DFT results

LaYO$_{6}$C$_{2}$ [Cm, #8] / hybrid DFT (HSE06) / E$_{form}$ -2.49 eV per atom